rVV10 gives a 2D slab of GeSb2Se2Te2 (uniaxial ε = -1.5% along the shortest lattice translation) a mean distance to the nearest neighbour of 2.895 Å, a height between the outermost atoms of 11.08 Å, a shortest distance from Se to its first shell of neighbours of 2.682 Å, a longest distance from Se to its first shell of neighbours of 2.876 Å and a transverse strain in the plane of 0.459 %.
PET-OMAD-S (machine-learned potential) gives HfTiSi2 (R-3m) a formation energy of -0.54 eV/atom.